{"formula": "gaseous nPrCOOH", "case": "name: butyric acid", "xc": "r2SCAN-D4//ωB97X-D3(BJ)", "remark": "not checked against measurements", "adiabatic ionization energy (rearranged cation) [eV]": 9.08}